First-principles data

Fe3Co2Ni (P4/mmm), Au substituting for Ni, 1 in 4; revTPSS; density of states within about 0.4 eV of the Fermi energy 0.791 states/eV per atom; electron spin polarization in an energy window around EF -56.89 %; max. atomic spin moment ms 2.798 μ_B
AuPdNi₂ (Pmm2, No. 25); revPBE (remark: doubtful: the average over energy may be far from the value at the Fermi level itself, and can even change the other way); density of states within about 0.4 eV of the Fermi energy 1.429 states/eV per atom; electron spin polarization in an energy window around EF -70.45 %
NbZrHf₄N₆ (P3m1, No. 156), Pb_{Hf} defect (site 1 of 4), 8.33% Pb; PBE; density of states within about 0.4 eV of the Fermi energy 0.327 states/eV per atom
Ti₂TaSi₃C₆ (P3m1, No. 156), N_{C} defect (site 5 of 6), 16.7% N; TPSS (remark: doubtful); density of states within about 0.4 eV of the Fermi energy 0.182 states/eV per atom